Calculated properties

r²SCAN ΔSCF on r²SCAN+rVV10 geometries gives a surface Cu atom (bonded to 8 Cu, and to N of the adsorbate; 0.2 Å above the adsorbate-free surface's top heavy atom; one of 2 alike) beside intact adsorbed SiMe2(NMe2)2 on clean Cu(100) surface (areal coverage of 0.99 per square nanometer) (remark: its lab check passed, but had no case like this) a BE(Cu 2p3/2) relative to the Fermi edge with single-line experimental calibration of 932.39 eV, a ΔBE(Cu 2p3/2) vs. the substrate peak of -0.41 eV, an initial-state Cu 2p3/2 chemical shift referenced to the substrate signal of -0.62 eV and a final-state component of the Cu 2p3/2 CLS (referenced to the substrate line) of 0.21 eV.